1. reaction cyclo[CH2CH2CH2CH2CH]* → cyclo[CH2CH2CH2CHCH]* + H* on Si-terminated hexagonal MoSi2(10-11): optB88-vdW//rev-vdW-DF2 (remark: not checked against measurements) reaction energy E_rxn, non-interacting separate adsorbates -0.19 eV
2. *RhH(PF3)2 + *H → *Rh(PF3)2 + *H2 on Rh(111): RPBE//rev-vdW-DF2 (remark: this method puts whole depositions too far uphill; a bond is so stretched that an adsorbate may be little more than its pieces; a ligand is bound by another atom than usual) reaction energy E_rxn, non-interacting separate adsorbates 0.43 eV
3. AlH2Cl* dissociation to AlHCl* + H* at the (0001) surface of ruthenium: optB88-vdW//rev-vdW-DF2 (remark: this method puts whole depositions too far uphill) reaction energy E_rxn, non-interacting separate adsorbates -0.03 eV
4. otherwise H-terminated Si(001)-(2×1), reaction C(CH3)3* → H* + CH2C(CH3)2(g) (β-hydride elimination; the group's β H atom goes to the Si atom that bore the alkyl) at the two atoms of one dimer (Si-C(CH3)3 and Si-H), 2.36 nm² supercell: ωB97M-V//r²SCAN+rVV10 (remark: not checked against measurements) energy change of reaction, final state = separated products 1.44 eV
5. *Ir(CH2CHCHCH2) + *O → *Ir(CH2CHCCH2) + *OH on Ir(211): r²SCAN+rVV10//rev-vdW-DF2 (remark: this method puts whole depositions too far uphill) reaction energy E_rxn, non-interacting separate adsorbates 0.34 eV
6. bare C54-TiSi2(001), reaction MoO2Cl2 → MoO2Cl* + Cl* at a full inhibitor layer of trimethoxy(propyl)silane (bound by Si(nPr)(OMe)3 → SiC5H13O2* + CH3O*; 1.3 per nm²), less one molecule per cell,, 1.57 nm² cell: optB88-vdW//r²SCAN+rVV10 (remark: not checked against measurements; other bonds change too; the inhibitors move aside, over an unknown barrier; the slab has a lower form) ΔE, separated reactants → adsorbed products -6.00 eV
7. Si(001)-(2×1):H with one C atom in the nearest like top-layer position not directly bonded to the reaction site, which is itself not part of the H coverage, reaction Cl* + H* → HCl(g) (recombinative desorption) at neighbouring atoms of two dimers in one row (Si-Cl and Si-H), 2.36 nm² supercell: HSE06-D3(BJ)//r²SCAN+rVV10 (remark: not checked against measurements) energy change of reaction, final state = separated products 3.12 eV, pre-desorption reaction energy (to adsorbed products) 2.87 eV, product desorption energy 0.25 eV
8. amorphous Si3N4 with 4.3 NH2 and 4.3 NH per nm², reaction N-H* + HfCp2Cl2 → N-Hf(C5H5)2Cl* + HCl (HfCp2Cl2 = dichlorobis(cyclopentadienyl)hafnium) at a full inhibitor layer of acetic acid (bound by AcOH + NH2* → C2H3O2* + NH3; 4.3 per nm²), 1.16 nm² cell: rev-vdW-DF2//r²SCAN+rVV10 (remark: not checked against measurements; its edge-sharing tetrahedra may be unusually reactive; one patch of a glass that a learned potential made; the slab has a lower form) net reaction energy with reactants and products at infinite separation 2.22 eV
9. monoclinic HfO2(001) with a bridging hydroxyl coverage of 7.6 OH/nm², reaction O-H* + TaCl5 → O-TaCl4* + HCl (first ligand exchange), 1.06 nm² supercell: ωB97M-V//r²SCAN+rVV10 (remark: not checked against measurements; other bonds change too) net reaction energy including product desorption, from separated reactants to separated products -2.11 eV, product-complex energy relative to the separated reactants (products adsorbed, not yet desorbed) -2.66 eV, product desorption energy 0.55 eV
10. MoOI2* dissociation to MoOI* + I* at the (111) surface of molybdenum: r²SCAN+rVV10//rev-vdW-DF2 (remark: this method puts whole depositions too far uphill; a bond is so stretched that an adsorbate may be little more than its pieces) reaction energy E_rxn, non-interacting separate adsorbates -0.20 eV
11. bare monoclinic ZrO2(-111), ligand transfer O* + SOCl2 → O-SOCl* + Cl*, which hands Cl to a top Zr atom (originally bonded to 6 O), 1.33 nm² cell: r²SCAN+rVV10 (remark: not checked against measurements; the ligand ends on another atom) reaction energy with the separated reactants as the zero of energy -3.24 eV
12. reaction CO* → C* + O* on Si-terminated MnP-type RhSi(011) (axes b < a < c): rev-vdW-DF2 (remark: not checked against measurements) reaction energy E_rxn, non-interacting separate adsorbates 1.58 eV